First-principles data

- RuGe (Pm-3m), neutral ruthenium-site vacancy, 32-atom cell: r²SCAN theoretical energy separation between the highest filled and lowest empty states 0.000 eV
- MgHgB4C4 (P2/m): GGA-PBE unit-cell edge length a 4.629 Å, b lattice parameter 2.743 Å, lattice parameter c 10.04 Å
- Mo2Se3Te (P3m1), neutral Se vacancy (site 3 of 3), under -1.5% of biaxial strain in the (0001) plane, 24-atom cell, from the pure elements: r²SCAN+D3(BJ)+SOC (remark: doubtful: it includes the strain energy of another functional's geometry) E_form 3.00 eV
- Y5Pb3 (P63/mcm), neutral lead-site vacancy, 32-atom cell: GGA-PBEsol density of electronic states g(E) within roughly 0.4 eV on either side of the Fermi level 0.802 states/eV per atom
- KMgNiO6I (P312), (11-20) surface plane, 5.2 Å film: r²SCAN total magnetic moment per atom 0.20 Bohr magnetons per atom
- Zr3C2N (P6322), (10-10) surface plane, 14.6 Å film: LDA (remark: doubtful: it includes the strain energy of another functional's geometry) surface energy per unit area 3.13 J m⁻²
- InGaAlN3 (P3m1): HSE06@PBE theoretical bandgap energy 1.77 eV
- Li3Ag2 (P4/mmm), (110) surface plane, 8.9 Å film: GGA-PBEsol surface energy per unit area 0.69 J m⁻²